Calculated properties

Crystal  System  Theory  Result
(La, Ta) co-doped monoclinic Hf0.5Zr0.5O2 (P21/c) with 6.25% La and 6.25% Ta on the cation sites  clamped to the polar phase's (001) plane at +2% biaxial strain, in its own lowest orientation, one quasi-random Hf14Zr14La2Ta2O64 cell  r2SCAN+rVV10  volume per cation site 35.52 Å³; mean in-plane stress (positive if tensile) 0.1 GPa
wurtzite Zn0.67Mg0.33O:Ge with 4.17% cation-site substitution and 4.17% of cation sites vacant for charge compensation  stress-free, one quasi-random Zn28Mg16Ge2O48 cell, uniform polarization reversal through the layered hexagonal structure  r2SCAN+rVV10  volume per cation site (at the transition state) 22.50 Å³; c/a ratio (at the transition state) 1.368; theoretical band gap (at the transition state) 1.83 eV